Simulation summary

Compound	Symmetry	Case	Theory	Remark	Electric dipole moment of one repeat length of step (positive for work function change ΔΦ < 0) [D]
AlRu	Pm-3m	step (edge ∥ [010]) on the (100) surface (Al termination), unreconstructed, one layer high, from the vicinal (401) surface with terraces 11.9 Å wide, second lowest-energy edge termination in PBEsol at midway chemical potentials, whose least coordinated atom is Al with 8 neighbours, with 0.5 fewer Al atoms per period than the crystal and its terraces would have	RPBE on rescaled PBEsol geometries	such dipoles came out smaller than the few measured ones	-0.601